Computed values

YScRuAg (space group P4mm, #99), (110) surface, film thickness 9.3 Å by PET-OMat-S (machine-learned potential) => surface energy γ 1.16 J m-2
Ca2AuGe2 (space group C2/m, #12), (010) surface, film thickness 8.9 Å by PBEsol => surface energy γ 1.10 J m-2
Cs2RbGaF6 (space group Fm-3m, #225), (110) surface, film thickness 6.5 Å by PBEsol => surface energy γ 0.28 J m-2
Ca3YHf2As6 (space group C2/m, #12), (010) surface, film thickness 5.9 Å by MACE-MPA-0 (machine-learned potential) => surface energy γ 1.03 J m-2
Ni2CuAl4 (space group R-3m, #166), (11-20) surface, film thickness 4.1 Å by PBEsol => surface energy γ 1.60 J m-2
MgFeIr2 (space group Fm-3m), (110) surface, 8.5 Å film by PBEsol => surface energy γ 2.12 J m-2
In6Sn7 (space group R-3m, #166), (0001) surface, film thickness 10.1 Å by PBEsol => surface energy γ 0.48 J m-2
RhGe4 (space group P3_121, #152), (10-10) surface, film thickness 14.3 Å by HISS (remark: doubtful: it includes the strain energy of another functional's geometry) => surface energy γ 1.13 J m-2